Simulation summary

crystal & symmetry & system & method & remark & result \\
\hline
monoclinic ordered HfS$_{1.2}$Se$_{0.8}$ & C2/m & Sb at the Se position (SbSe) (site 1 of 2), site fraction 1/12 & rev-vdW-DF2 & doubtful: it includes the strain energy of another functional's geometry & substitution energy E$_{sub}$ 2.69 eV \\
TaNb3Au8 & Immm & - & PET-OMat-S (machine-learned potential) & - & E$_{form}$ -0.14 eV per atom \\
tetragonal Cu$_{3}$AsS$_{4}$ & I$\bar{4}$2m & Sn at the As position (SnAs), site fraction 1/4 & DFT (LDA) & - & density of states within about 0.4 eV of the Fermi energy 0.334 states/eV per atom \\
NiV2O6 & Amm2 & (010) surface, 10.7 Å film & r2SCAN+rVV10 & - & VBM depth below vacuum 7.54 eV \\